First-principles data

compound  symmetry  system  theory  remark  result
InSe2  -  neutral selenium vacancy defect (Vac_Se) (next to 3 In) in a sheet, supercell size: 24 atoms  LDA  -  total spin moment per cell 0.000 μB; maximum spin magnetic moment on a single atom 0.000 μB
lanthanum orthoantimonate (0 0 1)  C2/c  8.2 Å thick  HSE06  -  average nearest-neighbour interatomic distance 2.017 Å; film thickness t from the outermost nuclear positions 7.543 Å; closest atom–atom distance 1.886 Å
Y4P3Se  I4/mmm  yttrium-site hafnium (Hf_Y) (next to 5 P and 1 Se), substituted fraction x = 1/16  rev-vdW-DF2  -  DOS near EF (about ±0.4 eV) 0.249 states/eV per atom
Fe3As (10-10)  P63/mmc  13.0 Å thick  PBEsol  -  WF 4.6 eV
Si8C7Ge  Pmm2  carbon-site boron (B_C) (site 2 of 5), substituted fraction x = 1/14  HSE06  -  DOS near EF (about ±0.4 eV) 0.019 states/eV per atom
LuPtSi  Fdd2  -  PBEsol  doubtful: it relaxed to a cell whose proportions differ from the given one's by over 8%  DOS near EF (about ±0.4 eV) 0.570 states/eV per atom
TiAu3Zn3 (0001)  R-3  12.0 Å thick  r²SCAN  doubtful  WF 3.9 eV
CdZn5S5Se  Cm  neutral zinc vacancy defect (Vac_Zn) (site 1 of 5), 36-atom supercell, elemental reference states  r2SCAN+rVV10  doubtful: it includes the strain energy of another functional's geometry  formation enthalpy 4.2 eV
La2Zn5Al3  P-4m2  -  LDA  -  DOS near EF (about ±0.4 eV) 0.443 states/eV per atom
Sr2H2BrI  P4mm  iodine-site selenium (Se_I), substituted fraction x = 1/8  HISS  -  calculated maximum gap around the Fermi energy 2.894 eV; calculated HOMO-LUMO gap 2.156 eV; total spin moment per cell 1 μB; maximum spin magnetic moment on a single atom 0.732 μB
cobalt(III) chloride  -  neutral chlorine antisite on the cobalt site (Cl_Co) in a sheet, supercell size: 32 atoms  HSE06  -  calculated maximum gap around the Fermi energy 1.580 eV; calculated HOMO-LUMO gap 1.369 eV; total spin moment per cell 2 μB; maximum spin magnetic moment on a single atom 0.438 μB
ordered Mg0.875Zn0.125O  P4/mmm  magnesium-site calcium (Ca_Mg) (site 4 of 4), substituted fraction x = 1/28  r²SCAN  -  calculated maximum gap around the Fermi energy 3.793 eV; calculated HOMO-LUMO gap 3.793 eV
TiNb2C (10-10)  P63/mmc  13.3 Å thick  HISS  -  WF 3.3 eV
HfIr2Zn  Fm-3m  neutral Ir vacancy, 32-atom cell  r2SCAN+SOC  -  DOS near EF (about ±0.4 eV) 0.235 states/eV per atom
Y2Ge2Bi  P4/mbm  bismuth-site tin (Sn_Bi), substituted fraction x = 1/6  LDA  -  DOS near EF (about ±0.4 eV) 0.533 states/eV per atom
HfTiBi  Pnma  (100) surface, 10.9 Å film  mTASK  -  DOS near EF (about ±0.2 eV) 0.633 states/eV per atom